Calculated properties

According to r2SCAN on r2SCAN+rVV10 geometries, a Cl atom (in AlCl3HHfO2; bonded to Hf; one of 2 alike) of the adsorbed product of the step Al-O-H* + HfCl4 → Al-O-HfCl3* + HCl (earlier: AlMe3 monomer binds at O-H and loses Me as CH4, then H2O replaces the grafted group's Me with OH, releasing CH4 (twice)) on silanol-terminated SiO₂ (α-cristobalite, (101) face) with 4.9 single ≡Si–OH sites per nm² (coverage 0.61 per nm²) (remark: the product may have lower forms) has a Bader charge of Cl (ground state) of -0.63 e, a Bader charge of Cl (with the core hole, counting its charge) of 0.09 e, an adsorbate's gain of Bader electrons with the core hole (which overstates the charge transfer) of 0.08 and a range of the initial-state Cl 2p3/2 shifts over the like atoms (highest less lowest) of 0.12 eV.

At the r2SCAN+rVV10//rev-vdW-DF2 level, BF on the (321) surface of molybdenum (remark: the same calculation in rev-vdW-DF2 missed its lab check) shows a formation energy (against BH3(g), HF(g) and H2(g)) of -2.92 eV.

According to r²SCAN, w-GaN:Y with Y at 16.7% of cation sites ((0001) film at 0% biaxial strain, one quasi-random Ga40Y8N48 cell, uniform polarization reversal through the layered hexagonal structure) (remark: the same calculation in r2SCAN+rVV10 missed its lab check; real films switch at far lower fields) has an intrinsic coercive field from the path's steepest slope (forward) of 36.4 MV/cm and an intrinsic coercive field from the path's steepest slope (backward) of 36.5 MV/cm.

At the RPBE + Boltzmann transport level, Cu₂La (P6/mmm) (remark: the same calculation in r2SCAN missed its lab check) shows a phonon-limited resistivity at 373 K (along a) of 20.7 μΩ cm, a phonon-limited resistivity at 373 K (along c) of 35.8 μΩ cm and a phonon-limited resistivity at 373 K (averaged over directions) of 24.1 μΩ cm.

At the TASK on r2SCAN+rVV10 geometries level, V-substituted 2H-MoS₂ (P63/mmc, 4.17% of Mo replaced, N_V = 7.7×10²⁰ cm⁻³) (bulk layered crystal, periodic array of neutral dopants, at the undoped r2SCAN+rVV10 lattice, no spin-orbit coupling) (remark: not checked against measurements) shows a Fermi level below the valence band edge (undoped host with as many holes in jellium) of 0.399 eV.

At the scalar-relativistic MP2 level, a single gas-phase pair of neutral Zn and Te atoms (lowest electronic state found, classical scattering by the repulsive part of the potential, by centre-of-mass energy) (remark: not checked against measurements) shows a momentum-transfer cross section (at 100 eV) of 4.39 Å² and a momentum-transfer cross section (at 300 eV) of 2.85 Å².

According to r²SCAN, an O vacancy near the interface of SiO₂ on a Si₀.₅Ge₀.₅(001) layer strained to the Si lattice (2.7 Å into the amorphous SiO2 from interface 1, at a site bonded to 2 Si, Fermi level at the VBM of Si0.5Ge0.5, against O2 molecules) (remark: one site in one model; not checked against measurements) has a formation energy (charge +1) of 8.78 eV and a formation energy (charge 0) of 5.61 eV.

According to ωB97M-V/SMD//B3LYP-D4 with no outer waters and a literature proton hydration energy, the ionization of the monoanion [Ge(C₂O₄)(OH)₃(H₂O)]⁻ to the dianion [Ge(C₂O₄)(OH)₄]²⁻ and H⁺ in aqueous media (ligand, in any protonation state: oxalate) (remark: this method missed its lab check; the method's mean absolute error on like measurements is 4.1 log units) has a pKa at 25 °C of 5.4 and a standard Gibbs energy of reaction at 25 °C of 31.0 kJ/mol.

According to B3LYP-D4/C-PCM with no outer waters, the aqueous species Rh(OH)(H₂O)₅²⁺ (octahedral, singlet) has a bond length from Rh to hydroxide of 1.962 Å, a shortest bond length from Rh to water of 2.048 Å and a longest bond length from Rh to water of 2.132 Å.

According to HSE06 ΔSCF, a Si atom (bonded to 2 O at 1.64 to 1.65 Å and 2 Si at 2.39 to 2.41 Å; 1.6 Å from the defect's centre; 1.4 Å into the Si from the interface) at a regular Si-Si bond with added H (charge -1; 1.6 Å into the Si from the interface) in a stack of SiO2 on Si(001) (model 2) (remark: atoms' shifts narrowly missed their lab check; one small model of the interface; the frozen core made Si's shifts 12% too large in test molecules) has a core-level Si 2p binding-energy shift (relative to the same atom without the defect) of -1.08 eV.

At the HSE level, a Sc-for-Mo substitution (ScMo) in 2H-MoS₂ (P6₃/mmc) (remark: less sure for a partly filled d or f shell; not checked against measurements) shows a transition level above valence band (-1/-2) of 0.89 eV and a transition level below conduction band (-1/-2) of 0.55 eV.

At the r²SCAN level, Zn on Sn's site in rutile SnO2 (P42/mnm) shows a distance from the Zn atom to its nearest neighbour, O (charge +1) of 1.91 Å, a displacement of the Zn atom from the lattice site (charge +1) of 0.33 Å, a distance from the Zn atom to its nearest neighbour, O (charge -1) of 2.00 Å and a displacement of the Zn atom from the lattice site (charge -1) of 0.00 Å.

According to HSE06 on r2SCAN geometries, an In atom (bonded to 6 O at 2.14 to 2.36 Å) in amorphous mixed oxide of indium, gallium and zinc in the atomic proportions 10:1:1 (defect-free, quenched sample 2) (remark: such values missed their lab check, which had only other elements; a learned potential made the glass) has a quadrupole coupling C_Q of ¹¹⁵In of 191 MHz.

According to r²SCAN, F on O's site next to interstitial H in HfZrO4 (Pc) (polar orthorhombic phase, Hf and Zr in alternate (001) planes, charge 0, at a 3-fold site of O, C1 symmetry, atom: the defect's H, with 1 Hf, 1 F, 1 Zr and 4 O as neighbours) has an on-site force constant (stiffest axis, with all other atoms held) of 8.87 eV/Å², an on-site force constant (middle axis, with all other atoms held) of 5.26 eV/Å², an on-site force constant (softest axis, with all other atoms held) of 3.84 eV/Å² and a harmonic zero-point energy with H less that with D of 67 meV.

According to harmonic transition-state theory on RPBE//rev-vdW-DF2, the elementary step MoO₂Br* → MoO₂* + Br* on Si-terminated MoSi₂(101̄1) (hexagonal phase) has a log10 of the forward rate constant in s⁻¹ (200 °C) of 4.9, a log10 of the forward rate constant in s⁻¹ (300 °C) of 6.2 and a log10 of the forward rate constant in s⁻¹ (400 °C) of 7.1.

According to r2SCAN+rVV10//rev-vdW-DF2, C₂H₂ on the (211) surface of iridium (remark: the same calculation in rev-vdW-DF2 missed its lab check) has an adsorption energy (negative if bound) of -3.82 eV and a formation energy (against CH4(g) and H2(g)) of 1.09 eV.

At the GGA-PBEsol level, wurtzite Zn0.67Mg0.33O with Hf on 4.17% of the cation sites and compensating vacancies on 4.17% of the cation sites (stress-free, one quasi-random Zn28Mg16Hf2O48 cell) (remark: not checked against measurements) shows a lattice constant a of 3.295 Å and a lattice constant c of 5.023 Å.

At the GGA-PBEsol level, Si at an interstitial site (Siᵢ) in anatase O₂Ti (in the lowest form on its migration path) (remark: not checked against measurements) shows a lowest principal value of the elastic dipole (positive if it expands the crystal) (charge +4, Fermi level at the valence band top) of 15.2 eV, a middle principal value of the elastic dipole (positive if it expands the crystal) (charge +4, Fermi level at the valence band top) of 18.8 eV and a highest principal value of the elastic dipole (positive if it expands the crystal) (charge +4, Fermi level at the valence band top) of 19.3 eV.

At the scalar-relativistic r2SCAN level, a single gas-phase pair of neutral Sr and Os atoms (lowest electronic state found, relative to the separate atoms) (remark: not checked against measurements) shows an interaction energy (0.35 Å apart) of 9774.7 eV, an interaction energy (0.4 Å apart) of 6722.1 eV, an interaction energy (0.45 Å apart) of 4729.6 eV, an interaction energy (0.5 Å apart) of 3351.3 eV, an interaction energy (0.6 Å apart) of 1769.7 eV and an interaction energy (0.7 Å apart) of 1013.4 eV.

According to ωB97M-V//PBE0-D3(BJ) in PySCF, the gas-phase reaction MgCp2(NH2Me) → MgCp2 + MeNH2 (remark: not checked against measurements) has a bond dissociation enthalpy at 298 K of 45.5 kJ/mol.

According to ωB97M(2)//PBE0-D3(BJ), the gas-phase reaction PdMe2(cod) → PdMe(cod) + Me (cod: 1,5-cyclooctadiene) (remark: not checked against measurements) has a bond dissociation enthalpy at 298 K of 251.6 kJ/mol.

According to rev-vdW-DF2, the reaction RuO(chd)* → Ru(chd)* + O* on Ru(10-11) (chd: 1,3-cyclohexadiene) (remark: this method puts whole depositions too far uphill) has a reaction energy (each species adsorbed separately) of -0.31 eV.

At the B2GP-PLYP-D3(BJ)//ωB97X-D3(BJ) level, the gas-phase electron-impact dissociative ionization e + Si₂Cl₆ → SiCl₃⁺ + SiCl₃ + 2e (remark: not checked against measurements) shows a thermochemical threshold energy at 0 K of 11.14 eV.

According to r2SCAN+rVV10, an otherwise bare TiN(100) slab with adsorbed GaMe3 (coverage 0.86 per nm², intact) has a deformation energy of the surface of 0.14 eV, a deformation energy of the adsorbate of 0.62 eV, an interaction energy of the deformed adsorbate and surface of -2.33 eV and a nonlocal dispersion term of the adsorption energy of -0.52 eV.

According to scalar-relativistic CCSD(T), a single gas-phase pair of neutral Mg and P atoms (lowest electronic state found, relative to the separate atoms) (remark: not checked against measurements; less sure, as one determinant describes the pair poorly) has an interaction energy (2 Å apart) of 0.553 eV and an interaction energy (2.2 Å apart) of -0.063 eV.

At the r2SCAN with semicore states level, an O atom (bonded to 1 In, 1 Ga and 1 Zn at 1.84 to 2.09 Å) in amorphous mixed oxide of indium, gallium and zinc in the atomic proportions 1:1:2 (defect-free, quenched sample 1) (remark: such values missed their lab check; a learned potential made the glass) shows a quadrupole coupling C_Q of ¹⁷O of 5.92 MHz.

At the ωB97M-V/SMD//B3LYP-D4 level, the intermediate in the aqueous cleavage of the Si-H bond of Si(OH)F2-H by F⁻ (3 further explicit waters, etchant at 1 mol/L, associative path; at this point: adduct) shows a Si-H Wiberg bond order (bond to the leaving group) of 0.81, an intrinsic atomic orbital charge on the central Si of 1.76 e and an intrinsic atomic orbital charge on the leaving H of -0.27 e.

At the PBE0-D3(BJ)//ωB97X-D3(BJ) level, the gas-phase ion-pair formation e⁻ + Al(allyl)Me2 → AlMe2⁺ + allyl⁻ + e⁻ (remark: not checked against measurements) shows a thermochemical threshold energy at 0 K of 8.59 eV.

According to r2SCAN molecular dynamics, one impact of a neutral 50 eV Ar atom on bare Si0.5Ge0.5(100), with buckled dimers (p(2×2)) (incident at 75° from the normal, on a line that passes 1.98 Å from Ge at the top and 1.95 Å from Si 0.9 Å below the top, slab at 0 K, depths below the host's highest atom, negative above it) (remark: one trajectory, not a mean) has a depth of the projectile (at 0.8 fs) of -2.63 Å, a depth of the projectile (at 5 fs) of -2.46 Å, a depth of the projectile (at 9.2 fs) of -2.29 Å, a depth of the projectile (at 13.4 fs) of -2.13 Å, a depth of the projectile (at 17.7 fs) of -1.97 Å and a depth of the projectile (at 22 fs) of -1.85 Å.

According to r2SCAN+rVV10, a neutral O atom on N's site in hydrogen-covered GaN(0001) (H on three top atoms in four, 1.05 nm² cell) (remark: the polar slab has an unscreened field; the reference has a trapped carrier, so it depends on that one's depth) has a mean length of the O atom's bonds to the host (in the second atomic layer) of 2.03 Å, a mean length of the O atom's bonds to the host (in the fourth atomic layer) of 2.03 Å and a mean length of the O atom's bonds to the host (in the sixth atomic layer) of 2.03 Å.

At the r²SCAN level, a free-standing 3.98 nm thick (0001) film of MoP (P-6m2) (25 atomic layers, both faces Mo-terminated, 300 K, current along [11-20], by projection on atomic spheres) shows a share of the ballistic conductance carried by surface states (over 75% of their weight within 5 Å of the surface) of 11 %.

According to r2SCAN on r2SCAN+rVV10 geometries, an N atom (bonded to H and 2 C, and to Si of the surface) of intact adsorbed HNMe2 on Si(100)-(2×1):F with F–Si–Si–F dimers (coverage 0.85 per nm²) has a Bader charge of N (ground state) of -1.27 e, a Bader charge of N (with the core hole, counting its charge) of -1.26 e and an adsorbate's gain of Bader electrons with the core hole (which overstates the charge transfer) of 0.22.